crystal, case, method, remark, Ru 3d5/2 core-level binding energy relative to EF (calibrated against one experimental peak) [eV], Ru 3d5/2 relative binding energy (substrate line set to zero) [eV]
pristine Ru(0001), "surface Ru atom (bonded to 9 Ru, and to 2 C and Hf of the adsorbate; 0.1 Å above the adsorbate-free surface's top heavy atom) beside intact adsorbed HfCp2Me2, adsorption density 0.99 nm⁻²", RPBE ΔSCF on r²SCAN+rVV10 geometries, "its lab check passed, but had no case like this; partly dissociated, with a bond stretched by over 18%", 279.75, -0.24